First-principles data

Pd2Au (#71)
functional: rSCAN
mean atomic volume: 15.8 A^3/atom